Calculated properties

With r2SCAN+rVV10 shifted to the HSE06 gap, we obtain for monoclinic Cs6AuBr2Cl3 [C2/m] a direct absorption onset at α = 1 μm⁻¹ of 4.12 eV, a computed absorption onset relative to the band gap of 0.11 eV, a direct absorption onset at α = 10 μm⁻¹ of 4.12 eV, an α_direct at λ = 589 nm of 0.00 per μm and an ideal solar cell efficiency for a 0.5 μm thick absorber with direct absorption only of 0.0 %.

Calculations on trigonal Li2ZrBr6 [P-31m] with r2SCAN+rVV10 shifted to the HSE06 gap yield a direct absorption onset at α = 1 μm⁻¹ of 3.88 eV, a computed absorption onset relative to the band gap of 0.08 eV, a direct absorption onset at α = 10 μm⁻¹ of 4.06 eV, an α_direct at λ = 589 nm of 0.00 per μm and an ideal solar cell efficiency for a 0.5 μm thick absorber with direct absorption only of 0.1 %.

With r2SCAN shifted to the HSE06 gap, we obtain for monoclinic Rb2CeCu3F12 [Cm] a direct absorption onset at α = 1 μm⁻¹ of 3.20 eV, a computed absorption onset relative to the band gap of 0.02 eV, a direct absorption onset at α = 10 μm⁻¹ of 3.31 eV, an α_direct at λ = 589 nm of 0.00 per μm and an ideal solar cell efficiency for a 0.5 μm thick absorber with direct absorption only of 2.8 %.

With r2SCAN+rVV10 shifted to the HSE06 gap, we obtain for monoclinic Cs2PuCl4F2 [C2/m] a direct absorption onset at α = 1 μm⁻¹ of 3.33 eV, a computed absorption onset relative to the band gap of 0.18 eV, a direct absorption onset at α = 10 μm⁻¹ of 5.86 eV, an α_direct at λ = 589 nm of 0.00 per μm and an ideal solar cell efficiency for a 0.5 μm thick absorber with direct absorption only of 0.9 %.

Calculations on CaUSi2O7 [C2] with r2SCAN+U shifted to the HSE06 gap yield a direct absorption onset at α = 1 μm⁻¹ of 3.50 eV, a computed absorption onset relative to the band gap of 0.10 eV, a direct absorption onset at α = 10 μm⁻¹ of 5.99 eV, an α_direct at λ = 589 nm of 0.00 per μm and an ideal solar cell efficiency for a 0.5 μm thick absorber with direct absorption only of 0.8 %.

Calculations on tetragonal Tl5YF8 [I-4] with r2SCAN shifted to the HSE06 gap yield a direct absorption onset at α = 1 μm⁻¹ of 3.98 eV, a computed absorption onset relative to the band gap of 0.01 eV, a direct absorption onset at α = 10 μm⁻¹ of 4.43 eV, an α_direct at λ = 589 nm of 0.00 per μm and an ideal solar cell efficiency for a 0.5 μm thick absorber with direct absorption only of 0.0 %.

Calculations on rhombohedral Sr3TeO6 [R-3] with r2SCAN shifted to the HSE06 gap yield a direct absorption onset at α = 1 μm⁻¹ of 5.85 eV, a computed absorption onset relative to the band gap of 0.70 eV, a direct absorption onset at α = 10 μm⁻¹ of 6.20 eV, an α_direct at λ = 589 nm of 0.00 per μm and an ideal solar cell efficiency for a 0.5 μm thick absorber with direct absorption only of 0.0 %.

Calculations on monoclinic KSn(C2O4)F [P21/c] with r2SCAN+rVV10 shifted to the HSE06 gap yield a direct absorption onset at α = 1 μm⁻¹ of 3.82 eV, a computed absorption onset relative to the band gap of 0.13 eV, a direct absorption onset at α = 10 μm⁻¹ of 4.00 eV, an α_direct at λ = 589 nm of 0.00 per μm and an ideal solar cell efficiency for a 0.5 μm thick absorber with direct absorption only of 0.2 %.

Calculations on rhombohedral Cs2RbPu3F12 [R-3m] with r2SCAN shifted to the HSE06 gap yield a direct absorption onset at α = 1 μm⁻¹ of 3.12 eV, a computed absorption onset relative to the band gap of 0.00 eV, a direct absorption onset at α = 10 μm⁻¹ of 4.30 eV, an α_direct at λ = 589 nm of 0.00 per μm and an ideal solar cell efficiency for a 0.5 μm thick absorber with direct absorption only of 1.9 %.

With r2SCAN+rVV10 shifted to the HSE06 gap, we obtain for triclinic C11H19N3O3 [P1] a direct absorption onset at α = 1 μm⁻¹ of 6.32 eV, a computed absorption onset relative to the band gap of 0.16 eV, a direct absorption onset at α = 10 μm⁻¹ of 6.37 eV, an α_direct at λ = 589 nm of 0.00 per μm and an ideal solar cell efficiency for a 0.5 μm thick absorber with direct absorption only of 0.0 %.

With r2SCAN+rVV10 shifted to the HSE06 gap, we obtain for tetragonal Rb2OsO2Br4 [I4/mmm] a direct absorption onset at α = 1 μm⁻¹ of 3.91 eV, a computed absorption onset relative to the band gap of 1.03 eV, a direct absorption onset at α = 10 μm⁻¹ of 4.12 eV, an α_direct at λ = 589 nm of 0.00 per μm and an ideal solar cell efficiency for a 0.5 μm thick absorber with direct absorption only of 1.2 %.

Calculations on orthorhombic CaO2 [Immm] with r2SCAN shifted to the HSE06 gap yield a direct absorption onset at α = 1 μm⁻¹ of 4.73 eV, a computed absorption onset relative to the band gap of 0.60 eV, a direct absorption onset at α = 10 μm⁻¹ of 8.28 eV, an α_direct at λ = 589 nm of 0.00 per μm and an ideal solar cell efficiency for a 0.5 μm thick absorber with direct absorption only of 0.0 %.

With r2SCAN+rVV10 shifted to the HSE06 gap, we obtain for trigonal Cs2RbAs2Cl9 [P-3m1] a direct absorption onset at α = 1 μm⁻¹ of 3.19 eV, a computed absorption onset relative to the band gap of 0.03 eV, a direct absorption onset at α = 10 μm⁻¹ of 3.46 eV, an α_direct at λ = 589 nm of 0.00 per μm and an ideal solar cell efficiency for a 0.5 μm thick absorber with direct absorption only of 2.8 %.

Calculations on rhombohedral ScCm(BO3)2 [R-3] with r2SCAN shifted to the HSE06 gap yield a direct absorption onset at α = 1 μm⁻¹ of 6.20 eV, a computed absorption onset relative to the band gap of 0.20 eV, a direct absorption onset at α = 10 μm⁻¹ of 6.56 eV, an α_direct at λ = 589 nm of 0.00 per μm and an ideal solar cell efficiency for a 0.5 μm thick absorber with direct absorption only of 0.0 %.

With r2SCAN+rVV10 shifted to the HSE06 gap, we obtain for monoclinic Ga2ZrCl6 [P21/c] a direct absorption onset at α = 1 μm⁻¹ of 3.59 eV, a computed absorption onset relative to the band gap of 0.16 eV, a direct absorption onset at α = 10 μm⁻¹ of 3.70 eV, an α_direct at λ = 589 nm of 0.00 per μm and an ideal solar cell efficiency for a 0.5 μm thick absorber with direct absorption only of 1.1 %.

Calculations on rhombohedral Dy3TmS6 [R-3] with r2SCAN+rVV10 shifted to the HSE06 gap (remark: 4f levels left out) yield a direct absorption onset at α = 1 μm⁻¹ of 3.73 eV, a computed absorption onset relative to the band gap of 0.12 eV, a direct absorption onset at α = 10 μm⁻¹ of 4.02 eV, an α_direct at λ = 589 nm of 0.00 per μm and an ideal solar cell efficiency for a 0.5 μm thick absorber with direct absorption only of 0.5 %.